DFT results

We ran r2SCAN on tetragonal Ac2SrH4S2 (I4/mmm) and found that its Sr c-axis RMS displacement at 298 K is 0.109 Å, its root-mean-square displacement of strontium perpendicular to the c axis at 298 K is 0.088 Å, its Ac c-axis RMS displacement at 298 K is 0.083 Å, its root-mean-square displacement of actinium perpendicular to the c axis at 298 K is 0.073 Å, its H c-axis RMS displacement at 298 K is 0.154 Å and its root-mean-square displacement of hydrogen perpendicular to the c axis at 298 K is 0.164 Å.
We ran r²SCAN+U on orthorhombic InFeBa2O5 (Imma) and found that its square root of the a-axis mean-square displacement of In at 298 K is 0.061 Å, its root-mean-square displacement of indium atoms along b at 298 K is 0.082 Å, its In c-axis RMS displacement at 298 K is 0.061 Å, its square root of the a-axis mean-square displacement of O at 298 K is 0.113 Å, its root-mean-square displacement of oxygen atoms along b at 298 K is 0.100 Å and its O c-axis RMS displacement at 298 K is 0.103 Å.
When orthorhombic CaCuAsO5H (P212121) is calculated with r2SCAN, the square root of the a-axis mean-square displacement of O at 298 K is 0.087 Å, the root-mean-square displacement of oxygen atoms along b at 298 K is 0.094 Å and the O c-axis RMS displacement at 298 K is 0.099 Å.
We ran r2SCAN on Gd5As2O10I (C2/m) and found that its square root of the a-axis mean-square displacement of Gd at 298 K is 0.068 Å, its root-mean-square displacement of gadolinium atoms along b at 298 K is 0.071 Å, its Gd c-axis RMS displacement at 298 K is 0.076 Å, its square root of the a-axis mean-square displacement of As at 298 K is 0.068 Å, its root-mean-square displacement of arsenic atoms along b at 298 K is 0.083 Å and its As c-axis RMS displacement at 298 K is 0.071 Å.
When rhombohedral InFeBi2O6 (R3) is calculated with r²SCAN+U, the O c-axis RMS displacement at 298 K is 0.095 Å and the root-mean-square displacement of oxygen perpendicular to the c axis at 298 K is 0.093 Å.
We ran r²SCAN+rVV10 on Cu(HSeO3)2 (P21/c) and found that its square root of the a-axis mean-square displacement of Cu at 298 K is 0.114 Å, its root-mean-square displacement of copper atoms along b at 298 K is 0.100 Å, its Cu c-axis RMS displacement at 298 K is 0.134 Å, its square root of the a-axis mean-square displacement of H at 298 K is 0.179 Å, its root-mean-square displacement of hydrogen atoms along b at 298 K is 0.162 Å and its H c-axis RMS displacement at 298 K is 0.166 Å.
We ran r2SCAN on orthorhombic RhSbS3 (Pnma) and found that its square root of the a-axis mean-square displacement of S at 298 K is 0.090 Å, its root-mean-square displacement of sulfur atoms along b at 298 K is 0.078 Å and its S c-axis RMS displacement at 298 K is 0.086 Å.
We ran r2SCAN on Ca5Si2N6 (C2/c) and found that its square root of the a-axis mean-square displacement of Ca at 298 K is 0.098 Å, its root-mean-square displacement of calcium atoms along b at 298 K is 0.091 Å, its Ca c-axis RMS displacement at 298 K is 0.091 Å, its square root of the a-axis mean-square displacement of Si at 298 K is 0.064 Å, its root-mean-square displacement of silicon atoms along b at 298 K is 0.070 Å and its Si c-axis RMS displacement at 298 K is 0.062 Å.